Simulation summary

InAl₇N₈ in Cm, #8, gallium substituting for aluminum, chemically ordered alloy, 2a site, 4 N neighbors, mean bond length 1.91 Å
functional: DD-RSH-CAM
nearest-neighbour distance d_NN of Ga (neighbour: N), charge 0: 1.94 Å
gallium displacement from the lattice site in the 0 charge state: 0.01 Å

Pb in Fm3̄m, #225
functional: LAK
remark: not checked against measurements; the lattice has imaginary phonons at 295 K in one or more functionals
ballistic conductance per unit area across the (001) plane: 0.950 ×10¹⁵ S/m²
ballistic conductance per unit area across the (110) plane: 0.860 ×10¹⁵ S/m²
ballistic conductance per unit area across the (111) plane: 0.907 ×10¹⁵ S/m²
⟨G/A⟩ in the ballistic limit, averaged over all plane normals: 0.906 ×10¹⁵ S/m²

Ge in Fd3̄m, #227, fully relaxed (111)[112̄] shear deformation
functional: DFT (PBEsol)
remark: the same calculation in r2SCAN missed its lab check
theoretical shear strength at the first true-stress peak: 4.74 GPa

Si, gold substitutional paired with a hydrogen interstitial, spin magnetic moments of 1 and 0 μB in charge states -1 and -2, respectively
functional: DFT (r2SCAN)
remark: one charge would lose its carrier to a band; a real capture probably passes through an excited state; such barriers missed their lab check, and real ones can be far lower
electron capture barrier E_b (classical, CCD, initial charge state q = -1): 0.06 eV
Marcus barrier for electron capture in charge state -1: 0.05 eV
non-radiative hole-capture barrier by Marcus theory, starting from charge state -2: 1.24 eV

w-AlN with a 180° domain wall on (213̄0), at -3% biaxial strain transverse to the polar axis, IDB* domain wall, kink-to-kink distance 2½ cells, step carried by the kinks already present
functional: HSE06 on r2SCAN+rVV10 geometries
remark: not checked against measurements; small changes of the gap are unreliable
theoretical energy band gap (of a single domain, on the supercell's k-mesh): 6.07 eV
theoretical energy band gap (with the walls, on the supercell's k-mesh): 6.09 eV
ΔE_v (relative to single domain): -0.02 eV
E_c − E_c(single domain): -0.01 eV

Mo–In pair (neutral atoms, isolated), head-on impact, CM-frame energies, lowest electronic state obtained
functional: scalar-relativistic MP2
remark: not checked against measurements
internuclear separation at closest approach for E = 1 eV: 2.211 Å
internuclear separation at closest approach for E = 3 eV: 2.038 Å
internuclear separation at closest approach for E = 100 eV: 1.199 Å
internuclear separation at closest approach for E = 300 eV: 0.938 Å
internuclear separation at closest approach for E = 1000 eV: 0.700 Å
internuclear separation at closest approach for E = 3000 eV: 0.4983 Å

hydroxyl-covered (0001) face of alpha-Al₂O₃ bearing 15.3 bridged OH groups per square nanometre, F atom (in HF, which has no bond to the surface; bonded to H; accepting 2 H bonds from O, donating an H bond to O) of reacted F2 (split into F (on O) and HF (with H from the slab, with no bond to the surface)), coverage 0.73 × 10¹⁴ cm⁻²
functional: HSE06 ΔSCF on r2SCAN+rVV10 geometries
remark: its lab check passed, but had no case like this; other products may be lower
binding energy E_b of the fluorine 1s level with respect to the vacuum level of the surface without adsorbates (calibrated to one measured line): 689.66 eV

gallium-doped wurtzite Zn₀.₆₇Mg₀.₃₃O (12.5% of the cation sites) with 6.25% compensating cation vacancies, cell and ions relaxed to zero stress, single Zn₂₃Mg₁₆Ga₆O₄₈ SQS cell
functional: r2SCAN+rVV10
remark: not checked against measurements
unit-cell dimension a: 3.248 Å
c: 5.074 Å

Si–Cl bond-breaking reaction in water between NH₃ and the Si(SiH₃)₃–Cl cluster model of halogen-etched Si, associative attack at 1 molar etchant, with 3 more water molecules included explicitly
functional: LC-ωPBE-D3(BJ)/SMD//B3LYP-D4
remark: this method missed its lab check; the change with temperature is unreliable; rough, as its top isn't a saddle
common logarithm of the transition-state theory (TST) rate per bond per second in 1 molar etchant at 80 °C: 4.3

W₂C in P3̄1m, #162, ruthenium substituting for tungsten
functional: RPBE on r2SCAN geometries
remark: not checked against measurements
defect formation energy of dissolved Ru, chemical potentials fixed by bulk Ru and bulk W: 0.57 eV

aluminum-doped ZrO₂, antipolar orthorhombic phase (Pbca), 6.25% of cation sites doped, 1.56% of oxygen sites vacant as compensation, cell and ions relaxed to zero stress, single Zr₃₀Al₂O₆₃ SQS cell
functional: DFT (r2SCAN)
remark: not checked against measurements
energy above the polar orthorhombic phase (Pca2_1): 13.0 meV per formula unit

aqueous silicon–hydrogen bond oxidation in the SiH(SiH₃)₂–H cluster model of Si with H₂O₂ as the oxidizer, 3 additional explicit water molecules, 1 M etchant, stepwise oxidation
functional: r2SCAN-D4/SMD//B3LYP-D4
remark: this method missed its lab check; in ωB97M-V/SMD it lies below a neighboring minimum, so is no barrier from that side
first transition-state Gibbs energy referenced to infinitely separated reactants (silicon–oxygen bond formation and 2 hydrogen transfers, 25 °C): 89.2 kJ mol⁻¹

gas-phase reaction Si3H8 + NH3 → SiH2(SiH3)(NH2) + SiH4
functional: transition-state theory on r2SCAN-D4//PBE0-D3(BJ)
remark: not checked against measurements; the barrier from the reactants' complex may be much higher
log10 of the rate per molecule in s⁻¹ at a co-reactant partial pressure of 100 Pa and 200 °C: -13.4
log10 of the rate per molecule in s⁻¹ at a co-reactant partial pressure of 100 Pa and 300 °C: -10.5
log10 of the rate per molecule in s⁻¹ at a co-reactant partial pressure of 100 Pa and 400 °C: -8.5

gas-phase reaction SiI3CH3 → SiI2CH3 + I
functional: a collision-limit estimate on PBE0-D3(BJ) with Lindemann falloff
remark: not checked against measurements
decadic logarithm of the maximum rate coefficient in s⁻¹ at 300 °C in 100 Pa of N₂: -8.7

Ta(NH₃)I* dissociation to Ta(NH₃)* + I* over ε-TaN(101̄1) with N termination
functional: optB88-vdW//rev-vdW-DF2
remark: the same calculation in rev-vdW-DF2 missed its lab check
activation barrier relative to the adsorbed reactant: 0.27 eV

the reaction PtF5* → PtF4* + F* on Si-terminated PtSi(011) (axes b < a < c)
functional: RPBE//rev-vdW-DF2
remark: this method puts whole depositions too far uphill
reaction energy at infinite separation of the adsorbed species: -3.06 eV

SiHCH3 adsorbed on W(110)
functional: rev-vdW-DF2
remark: this method missed its lab check; some starts fell apart, so it may be short-lived
formation energy E_f with respect to gaseous CH₄, SiH₄ and H₂: -1.85 eV

α-Ga₂O₃ in R3̄c, #167, tin substituting for gallium, Δμ_i = 0 for all elements, relative to the elemental phases
functional: r2SCAN with HSE06 band edges
remark: not checked against measurements
defect formation energy E^f for a mid-gap Fermi level: 0.44 eV
defect charge state q (E_F at midgap): 1 e

breakdown of Sc(C₂H₅)I₂ already adsorbed on Al/Sc-terminated Al₃Sc(111) into ScI₂* and C₂H₅*
functional: RPBE//rev-vdW-DF2
remark: this method puts whole depositions too far uphill
reaction energy at infinite separation of the adsorbed species: 0.16 eV

aqueous-phase scission of the silicon–oxygen bond in Si(OH)F₂-OSiH₃ (a molecular model for SiO₂) by NH₃, associative attack at 1 molar etchant, with 3 more water molecules included explicitly
functional: ωB97M-V/C-PCM//B3LYP-D4
remark: this method missed its lab check; the change with temperature is unreliable
common logarithm of the transition-state theory (TST) rate per bond per second in 1 molar etchant at 80 °C: 0.1

reaction Ru(chd)(CO)* → Ru(chd)* + CO* on Ru/Si-terminated CsCl-type RuSi(110), chd: 1,3-cyclohexadiene
functional: harmonic transition-state theory on r2SCAN+rVV10//rev-vdW-DF2
remark: the same calculation in rev-vdW-DF2 missed its lab check on barriers
log₁₀ of the forward rate constant k_f (s⁻¹) at 200 °C: 5.2
log₁₀ of the forward rate constant k_f (s⁻¹) at 300 °C: 6.5
log₁₀ of the forward rate constant k_f (s⁻¹) at 400 °C: 7.4
lg(k_rev/s⁻¹) at 300 °C, site-normalised, unit coverages: 7.2

the gas-phase reaction Al(tBu)3 + HF → Al(tBu)2F + isobutane
functional: CCSD(T)//PBE0-D3(BJ)
remark: not checked against measurements; the reactants first form a complex; the barrier from the reactants' complex may be much higher
enthalpy of activation at 298 K (one step, relative to separated reactants): -23.3 kJ mol⁻¹

monoclinic HfO2 in P21/c, vanadium (V, which isn't a vacancy) on Hf's site, net spin 1 μB at charge 0 and 2 μB at charge -1
functional: DFT (r2SCAN)
remark: such values missed their lab check
emission linewidth at 0 K for electron capture by the 0 charge state: 0.57 eV

amorphous In-Ga-O with In:Ga = 1:5, O vacancy (charge +1; the missing O was bonded to 1 In and 2 Ga; nearest metals Ga at 1.9 Å, In at 2.2 Å, Ga at 2.4 Å, Ga at 3.4 Å and Ga at 3.7 Å)
functional: HSE06 on r2SCAN geometries
remark: not checked against measurements; a learned potential made the glass; this form is never the stable one in HSE06
standard deviation of the complete electron paramagnetic resonance line shape from hyperfine coupling to indium, gallium and hydrogen nuclei: 117.9 mT
rms EPR linewidth ΔB_rms (whole pattern, In, Ga and H hyperfine structure, top-contributing nucleus left out): 81.3 mT
normalized participation ratio of the spin density (~180-atom cell): 0.032

4H-SiC in P6₃mc, #186, palladium substituting for silicon, at the h site of Si, total magnetic moment 1 μ_B for q = +1 and 2 μ_B for q = 0
functional: DD-r2SCAN
configuration coordinate displacement ΔQ for the +1/0 transition: 0.75 amu^½ Å
ΔR_max between charge states +1 and 0: 0.08 Å

gas-phase abstraction Sc(MeCp)3 + H → Sc(cyclo[C(CH2)CHCHCHCH])(MeCp)2 + H2
functional: ωB97M-V//ωB97X-D3(BJ)
Eckart tunneling correction factor for the highest transition state at 100 °C: 2.5
Eckart tunneling correction factor for the highest transition state at 200 °C: 1.7
Eckart tunneling correction factor for the highest transition state at 300 °C: 1.5
Eckart tunneling correction factor for the highest transition state at 400 °C: 1.3

reaction of SiH₃-NHSiH₃ (H-rich nitride or polysilazane model cluster) with HF₂⁻ in water to break the Si–N bond, associative attack at 1 molar etchant, with 3 more water molecules included explicitly
functional: PBE0-D3(BJ)/SMD//B3LYP-D4
remark: this method missed its lab check; no saddle was found, so a constrained structure stands in for it
Gibbs energy at 25 °C of the second transition state, where the silicon–nitrogen bond breaks, referenced to infinitely separated reactants: 11.2 kJ mol⁻¹

YNi₂P₂ in I4/mmm, #139, r2SCAN-relaxed structure
functional: r2SCAN + Boltzmann transport with a constant mean free path
remark: this method missed its lab check
ordinary Hall coefficient R_0 at 295 K in a weak field parallel to a (negative for electron-like carriers): 2.73 ×10⁻¹⁰ m³/C
295 K low-field ordinary Hall coefficient (B along c, electrons negative, holes positive): 3.35 ×10⁻¹⁰ m³/C
orientationally averaged weak-field ordinary Hall coefficient at 295 K: 2.94 ×10⁻¹⁰ m³/C

gaseous Te(OH), name: hydroxotellurium
functional: ωB97X-D3(BJ)
d(Te–O): 1.949 Å

clean Si(001)-2×1, strained by −1.5% in its plane, reaction Ge (adatom) + Si (top layer) → Ge (top layer) + Si (adatom) (an adatom's exchange into the top layer), 2.29 nm² cell
functional: r2SCAN+rVV10
remark: a bare dimer is flat rather than buckled in some state; its electronic state is in doubt
ΔZPE‡: -0.03 eV

the reaction 3 Ni(iPr-dad)2(g) + 1/2 [AlCl3]2(g) → Ni3Al(s) + 6 CH3CCH(g) + 9 C2H2(g) + 12 HCN(g) + 39/2 H2(g) + 3 HCl(g), iPr-dad: 1,4-diisopropyl-1,4-diazabutadiene
functional: r2SCAN+rVV10//rev-vdW-DF2
remark: this method missed its lab check, putting depositions too far uphill
ΔE_elec of reaction: 67.59 eV
Gibbs free energy of reaction at 200 °C and 1 bar partial pressure of each gas: 27.17 eV
Gibbs free energy of reaction at 300 °C and 1 bar partial pressure of each gas: 20.18 eV
Gibbs free energy of reaction at 400 °C and 1 bar partial pressure of each gas: 13.16 eV

*MoOBr₃ → *MoBr₃ + *O on t-MoSi₂(112) (tetragonal phase, Si-terminated)
functional: r2SCAN+rVV10//rev-vdW-DF2
remark: the same calculation in rev-vdW-DF2 missed its lab check; the saddle has no imaginary mode on a rigid slab; the saddle is mainly another motion than the bond's breaking; further bonds break past the saddle
activation barrier relative to the adsorbed reactant: 0.16 eV